Computed values

Task: estimate the PBEsol on HSE06 geometries result for a Ti_Hf-C_O pair in HfO2 (hafnium oxide) [Pca2_1] (charge +1, spin 1/2, on the O site with 3 Hf at a mean 2.10 Å, about C1 symmetry, nucleus: Hf with 7 O at 2.04 to 2.42 Å, 3.23 Å from the atom with the most spin) (remark: this charge is never the stable one; the electron may be partly the host's own).
Answer: net spin on the atom (in its Voronoi cell) 0.009 electrons

Task: estimate the r2SCAN+rVV10 result for an O atom (bonded to H and C) of intact adsorbed tBuCOOH on clean Co(0001) surface (1.19 nm⁻² coverage).
Answer: bond length O-H 1.00 Å, bond length O-C 1.31 Å and height above the adsorbate-free surface's top heavy atom 3.1 Å

Q: What does LAK ΔSCF on r2SCAN geometries give for a Zn atom (with a share of the trapped electrons; neighbours O at 2.01, 2.02 and 2.03 Å; nearest metal Zn at 2.59 Å; 4.01 Å from the defect) at interstitial H (charge -1; as a hydroxyl; nearest metals Zn at 2.3 Å, Zn at 2.5 Å, Zn at 2.5 Å, Zn at 2.6 Å and Ga at 2.9 Å) in amorphous indium gallium zinc oxide with an atomic ratio of In:Ga:Zn = 1:1:4 (remark: not checked against measurements; a learned potential made the glass; it may ionize in a larger cell; metals trap two of the electrons, and in HSE06 such forms are almost never as stable as charge +1; includes a lasting rearrangement of the glass; without the cell's charged background, about 0.2 eV higher per unit of positive charge)?
A: The core-level Zn 2p binding-energy shift (relative to its element's mean in the defect-free film) is -0.15 eV.

Q: What does PBEsol on HSE06 geometries give for Mg on Si's site next to N on C's site in 4H-SiC [P63mc] (4H polytype, charge 0, spin 1/2, on the hexagonal site of C and the quasi-cubic site of Si, about C1 symmetry, nucleus: Mg with 3 C at 2.06 to 2.18 Å and 1 N at 2.07 Å, part of the defect, 2.18 Å from the atom with the most spin) (remark: the isotropic part lacks core polarization)?
A: The isotropic ²⁵Mg hyperfine coupling a is 2.70 MHz and the axial ²⁵Mg hyperfine coupling b (A∥ = a + 2b) is -2.57 MHz.

Task: estimate the ωB97X-D3(BJ) result for gaseous Zr(vinyl)(NMe2)3 (name: tris(dimethylamido)(vinyl)zirconium).
Answer: zero-point energy 7.809 eV

Task: estimate the r2SCAN+rVV10 result for an m-ZrO2 (010) slab in vacuum (P21/c, 5 cation layers) (zero adsorbate coverage) (remark: not checked against measurements).
Answer: effective coordination number in cation layer 1 (counted from the surface, mean of both faces) 5.2, effective coordination number in cation layer 2 (counted from the surface, mean of both faces) 6.5 and effective coordination number in cation layer 3 (counted from the surface, mean of both faces) 6.6

Task: estimate the r2SCAN+rVV10 result for antipolar orthorhombic Pbca HfO2 with a beryllium cation fraction of 3.12% and a compensating oxygen-vacancy concentration of 1.56% of O sites (lattice-matched to the polar phase's (001) plane under +2% biaxial strain, own minimum-energy orientation, cation disorder from a single Hf31BeO63 SQS) (remark: not checked against measurements).
Answer: shortest edge of the pseudocubic cell 4.917 Å, middle edge of the pseudocubic cell 5.133 Å and longest edge of the pseudocubic cell 5.336 Å

Q: What does r2SCAN-D4//ωB97X-D3(BJ) give for the gas-phase protolysis Al(CH3)2I + HI → Al(CH3)I2 + CH4 (remark: the same calculation in ωB97M-V missed its lab check on activation energies)?
A: The activation enthalpy at 298 K (from separated reactants, singlet path) is -5.6 kJ/mol.

Task: estimate the r2SCAN on r2SCAN+rVV10 geometries result for a Cl atom (in Cl3Ti; bonded to Ti) of the adsorbed product of the step TiCl4 → TiCl3* + Cl* on clean Ir(111) surface (0.98 nm⁻² coverage) (remark: the product may have lower forms).
Answer: Bader charge of Cl (ground state) -0.56 e, Bader charge of Cl (with the core hole, counting its charge) 0.04 e and adsorbate's gain of Bader electrons with the core hole (which overstates the charge transfer) 0.68

Task: estimate the r2SCAN+rVV10 result for a free-standing α-Al2O3(0001) slab (corundum, R-3c) with 7 cation layers (indexed on a 4.8 × 4.8 × 13.0 Å cell, 2×2 cell, bare, 2 Ca for Al and 1 O vacancy per 78 Å² cell, dopants in the second cation layer) (remark: not checked against measurements).
Answer: solution energy (taking up rock-salt CaO and giving off corundum) 1.506 eV per Ca and change on doping in the vacuum-level step (face near the dopants minus far face) -0.27 eV

Q: What does optB88-vdW//rev-vdW-DF2 give for adsorbed SiH3CH3 on the silicon-terminated (110) surface of Mo3Si already bearing 3.7 N(CH3)2 per square nanometer (1.35 nm² surface supercell) (remark: the same calculation in rev-vdW-DF2 missed its lab check on clean surfaces; the layer rearranges into a higher form than its reference, and a lower one may exist; the search may have missed a lower arrangement of the layer)?
A: The adsorption energy (negative if bound) is -1.08 eV and the change in adsorption energy from the clean surface (positive if weaker) is 0.22 eV.

Task: estimate the GGA-PBEsol result for a single W adatom on bare Si0.5Ge0.5(100), with buckled dimers (p(2×2)) (including any reaction with the surface) (remark: the same calculation in r2SCAN+rVV10 missed its lab check; may include a change of the surface itself; it reacts with the surface, and a lower structure may well be missing).
Answer: binding energy against the free atom (positive if bound) 6.42 eV

Task: estimate the rev-vdW-DF2 result for SiH3Cl(ads) → SiH2Cl(ads) + H(ads) on Si-terminated tetragonal MoSi2(112), C6H6-precovered at 1.8 nm⁻² (1.65 nm² surface supercell) (remark: DFT didn't follow the whole path).
Answer: Si-H distance in the transition state (breaking bond) 1.58 Å, magnitude of the transition state's imaginary frequency (rigid slab) 170 cm-1, net Bader charge on the adsorbate in the transition state -0.27 e and zero-point correction to the forward barrier -0.09 eV

Task: estimate the HISS result for a Ni_i-N_Si pair in diamond cubic silicon (spin-polarized, total moment 1 μB at charge state 0 and 0 μB at charge state -1) (remark: such values missed their lab check).
Answer: emission width at 0 K (electron capture at charge 0) 0.14 eV and emission width at 0 K (hole capture at charge -1) 0.13 eV

Q: What does r2SCAN+rVV10 give for N,H-codoped tetragonal ZrO2 (P42/nmc) with anion-site fractions of 1.56% N and 1.56% H (fully relaxed Zr32O62NH supercell)?
A: The mean Bader charge of Zr is 2.69 e, the mean Bader charge of O is -1.35 e, the mean Bader charge of H is -0.62 e and the mean Bader charge of N is -1.70 e.

Q: What does rev-vdW-DF2 give for subsurface interstitial B under the Si-terminated C49-TiSi2(021) surface (axes a < c < b, 1.2 B atoms/nm², most stable site up to 2.37 Å deep) (remark: the real surface would probably be partly covered by its own adatoms; metastable, as a structure with a displaced host atom lies lower)?
A: The height of B above the clean surface's top atoms is -2.70 Å, the distance from B to the nearest Si is 1.95 Å, the distance from B to the nearest Ti is 2.11 Å and the Bader charge of B is -1.87 e.

Task: estimate the DD-r2SCAN result for the Sn_Hf defect in HfSiO4 (hafnium silicate) [I4_1/amd] (spin-polarized, total moment 0 μB at charge state 0 and 1 μB at charge state -1) (remark: one charge is never the lowest (negative U); such values missed their lab check).
Answer: vertical emission energy if radiative (electron capture at charge 0) 0.98 eV, vertical photoionization energy (electron release from charge -1) 4.00 eV, vertical emission energy if radiative (hole capture at charge -1) 4.58 eV and vertical photoionization energy (hole release from charge 0) 7.61 eV

Task: estimate the rev-vdW-DF2 result for an ordered monolayer of the carboxylic acid C13H26O2 (R-COOH → RCOO* + H*, R = dodecyl, H* on a surface anion) on clean rutile SnO2(110) slab (4.66 molecules/nm², 2 per cell) (remark: this kind of calculation missed its lab check; sensitive to the slab's thickness; such changes were mostly too negative; not every molecule is bonded to the surface; protons moved, so the layer isn't quite the equation's product).
Answer: change in work function on coating (the step in the vacuum level, with no band bending) -2.12 eV

Q: What does r²SCAN give for I trapped at a vacancy of C in TaC [Fm-3m] (I next to 6 Ta and 12 C)?
A: The vibrational energy ħω of I in the fixed host (lowest of three modes) is 29 meV, the vibrational energy ħω of I in the fixed host (middle of three modes) is 29 meV and the vibrational energy ħω of I in the fixed host (highest of three modes) is 29 meV.

Q: What does rev-vdW-DF2 give for Al/Co-terminated CoAl(110) with one Al atom 2.1 Å below the surface replaced by Sc?
A: The height of Sc above the clean surface's top atoms is -2.03 Å, the displacement of Sc from the lattice site is 0.09 Å, the distance from Sc to the nearest Co is 2.45 Å, the distance from Sc to the nearest Al is 2.85 Å, the Bader charge of Sc is 1.26 e and the largest displacement of a host atom is 0.15 Å.

Q: What does LAK on r2SCAN geometries give for an In atom (bonded to 5 O; to 6 O without the defect; 2.67 Å from the defect) at an O vacancy (charge 0; the missing O was bonded to 2 In, 1 Ga and 1 Zn; nearest metals Ga at 1.6 Å, In at 1.9 Å, Zn at 2.3 Å, In at 2.7 Å and Ga at 3.0 Å) in amorphous In-Ga-Zn oxide (In:Ga:Zn = 1:1:2) (remark: such values missed their lab check, which had only other elements; a learned potential made the glass; includes a lasting rearrangement of the glass)?
A: The quadrupole coupling C_Q of ¹¹⁵In is 360 MHz.

Q: What does LDA on r2SCAN+rVV10 geometries give for the short-circuited Au/PbZr0.5Ti0.5O3/Au heterostructure (tetragonal P4mm film, all layers (001)-oriented) (16 cation planes thick, ending in (Zr,Ti)O2 below and PbO above, ordered alloy, fcc Au strained to fit the film, abrupt single-domain model, polarized toward the top interface) (remark: not checked against measurements; sensitive to the k-mesh)?
A: The out-of-plane electric field in the film (negative if it opposes the polarization) is -3.1 MV/cm.

Task: estimate the r2SCAN on r2SCAN+rVV10 geometries result for the reaction Si-H + H2S → Si-SH + H2 of one molecule with one Si-H bond in amorphous hydrogenated silicon with 10 at.% hydrogen content (simulated as H12Si108) (one bond (d = 1.5 Å) picked for its low-lying product, attacked Si with 1 H and 3 Si neighbours, leaving H with 1 Si neighbours) (remark: barely checked against measurements; a learned potential made the glass; some cells of the glass have a lower form; probably about 0.2 eV too low, to judge by coupled cluster on molecules).
Answer: transition-state energy (relative to the free gas and the empty glass) 1.84 eV

Task: estimate the transition-state theory on r2SCAN+rVV10 result for the reaction AsH2C(CH3)3(g) → AsHC(CH3)3* + H* (dissociative adsorption; AsHC(CH3)3 goes to the In atom and H to the P atom) at two top atoms that face each other across a trough (bare In and bare P) on clean InP(110) (1.47 nm² cell) (remark: this method missed its lab check on barriers).
Answer: log10 of the rate constant of crossing the barrier in s⁻¹ (from the adsorbed state, 400 °C) 10.3, log10 of the rate constant of crossing the barrier in s⁻¹ (from the adsorbed state, 550 °C) 10.7 and log10 of the rate constant of crossing the barrier in s⁻¹ (from the adsorbed state, 700 °C) 11.1